Simulation summary

Al₃Pt₂ (P3̄m1), O at a vacancy of Pt near Pt on Al's site, replacing one 1a Al atom by r2SCAN (remark: not checked against measurements) → ΔE_f relative to interstitial O adjacent to a vacancy of Al at the Wyckoff 1a site -0.59 eV